DFT results

Q: What does MACE-MPA-0 (machine-learned potential) give for hexagonal Zr3Co2Cu3 (P-62m)?
A: The atomic volume is 16.0 Å3/atom.

Q: What does r²SCAN give for a neutral Mo-site vacancy (V_Mo) (next to 10 Mo and 4 Ta) in tetragonal TaMo2 (P4/mmm) (Ta-rich environment, 24 atoms per supercell)?
A: The formation enthalpy is 3.51 eV.

Task: estimate the HSE06 result for Co5Pt3Ni6 (P3m1) (remark: doubtful: the cell isn't fully relaxed).
Answer: near-Fermi-level density of states (DOS, window half-width ≈ 0.4 eV) 0.425 states/eV per atom, spin polarization P close to the Fermi level -40.87 % and max. atomic spin moment ms 2.282 μ_B

Task: estimate the LDA result for the (110) face of tetragonal Mg4In3Ga (P4/mmm) (4.5 Å thick film) (remark: doubtful).
Answer: near-Fermi-level density of states (DOS, window half-width ≈ 0.2 eV) 0.376 states/eV per atom

Q: What does LDA give for trigonal Hf3Zr3C2N4 (P3m1)?
A: The near-Fermi-level density of states (DOS, window half-width ≈ 0.4 eV) is 0.269 states/eV per atom.

Q: What does HSE06 give for the (010) face of orthorhombic LiMgInO3 (Imm2) (4.3 Å thick film)?
A: The theoretical E_gap is 3.50 eV.

Task: estimate the r²SCAN result for hexagonal Hf2ZrMo3N6 (P-62m).
Answer: length of lattice vector a 5.114 Å, unit-cell parameter c 5.820 Å, calculated density 10.33 g/cm^3, average nearest-neighbour interatomic distance 2.200 Å and minimum atomic pair distance r_min 2.156 Å

Q: What does r²SCAN+rVV10 give for the (110) surface of TaMoNiAl (F-43m) (4.3 Å film)?
A: The theoretical E_gap is 0.00 eV.

Task: estimate the HSE12 result for the (10-10) face of rhombohedral PdNiF6 (R-3) (5.7 Å thick film).
Answer: max. atomic spin moment ms 1.737 μ_B

Q: What does PET-OMAD-S (machine-learned potential) give for Ga at the Si position (Ga_Si) in tetragonal YRe4Si2 (P42/mnm) (1/8 substitution)?
A: The substitution energy E_sub is 1.19 eV.

Q: What does optPBE-vdW give for Hf substituting for Zr (site 1 of 2) in Zr3Ti2N5 (C2/m) (1 in 15) (remark: doubtful: it includes the strain energy of another functional's geometry)?
A: The substitution energy E_sub is -0.09 eV.

Task: estimate the PET-OMat-S (machine-learned potential) result for orthorhombic Fe2Co7Al3 (Immm).
Answer: isotropic aggregate VS 3.429 km s⁻¹ and ΘD (elastic) 505.7 K

Task: estimate the optB86b-vdW result for a two-dimensional (2D) nanosheet of trigonal NiSe2 (nickel diselenide) (P-3m1) (2 layers thick).
Answer: theoretical E_gap 0.00 eV

Q: What does BEEF-vdW give for TiRh5Zn2 (I4/mmm)?
A: The near-Fermi-level density of states (DOS, window half-width ≈ 0.2 eV) is 0.563 states/eV per atom.

Task: estimate the HISS result for tetragonal Hf5Ru4Co (P4/mmm).
Answer: theoretical E_gap 0.00 eV

Task: estimate the vdW-DF-cx result for Au at the Ni position (Au_Ni) (3-fold site) in monoclinic Ti4NbNi3Ge4 (Pm) (1/6 substitution).
Answer: near-Fermi-level density of states (DOS, window half-width ≈ 0.4 eV) 0.707 states/eV per atom